a-HfO$_2$ (6.7 OH/nm²), C atom (bonded to H, O and C, and to O of the surface) of intact adsorbed MeCHO, adsorbed at a surface density of 0.84 × 10¹⁴ per cm² by r2SCAN on r2SCAN+rVV10 geometries (remark: one small patch, and a learned potential made the glass; a bond of the surface opens) -> ground-state Bader charge of C 0.99 e, atoms-in-molecules (AIM) charge on C with the core vacancy present and its charge counted -0.09 e, increase in the adsorbate's Bader electron population with the core hole (an overestimate of the charge transfer) 0.63
Ru(0001) with 1 ML of H in fcc sites, C atom (in C3H7O; bonded to 3 H and C; one of 2 alike) of reacted acetone (turned into C3H7O (with H from the slab, on Ru)), adsorbed at a surface density of 0.99 × 10¹⁴ per cm² by r2SCAN on r2SCAN+rVV10 geometries (remark: other products may be lower) -> ground-state Bader charge of C -0.04 e
low-cristobalite SiO$_2$ (101) facet terminated by single silanols at 4.9/nm², C atom (in a molecule with no bond to the surface; bonded to H and 2 C) of intact adsorbed 2,2,6,6-tetramethyl-3,5-heptanedione (enol), adsorbed at a surface density of 0.61 × 10¹⁴ per cm² by r2SCAN on r2SCAN+rVV10 geometries -> ground-state Bader charge of C 0.09 e, atoms-in-molecules (AIM) charge on C with the core vacancy present and its charge counted -1.28 e, increase in the adsorbate's Bader electron population with the core hole (an overestimate of the charge transfer) 0.06
clean Mo(110), C atom (in C3H9Si; bonded to 3 H and Si, and to Mo of the surface; one of 2 alike) of reacted SiMe3Cl (split into C3H9Si (on Mo) and Cl (on Mo)), adsorbed at a surface density of 0.89 × 10¹⁴ per cm² by r2SCAN on r2SCAN+rVV10 geometries (remark: other products may be lower) -> ground-state Bader charge of C -0.76 e, atoms-in-molecules (AIM) charge on C with the core vacancy present and its charge counted -1.40 e, increase in the adsorbate's Bader electron population with the core hole (an overestimate of the charge transfer) 0.59
corundum (Al$_2$O$_3$), complex of a H interstitial defect and C replacing Al (H$_{\mathrm{i}}$–C$_{\mathrm{Al}}$), charge +2, atom: C with 3 O at 1.29 Å, part of the defect by r2SCAN -> ground-state Bader charge of C 2.32 e
bare Si(100), with buckled dimers (p(2×2)), C atom (bonded to 3 F and C) of intact adsorbed CF3COOH, coverage 0.85 per nm² by r2SCAN on r2SCAN+rVV10 geometries (remark: at best metastable, as a reacted form is lower; less sure, as electrons probably drifted into a level that the hole pulls down) -> atoms-in-molecules (AIM) charge on C with the core vacancy present and its charge counted 0.87 e, increase in the adsorbate's Bader electron population with the core hole (an overestimate of the charge transfer) 0.26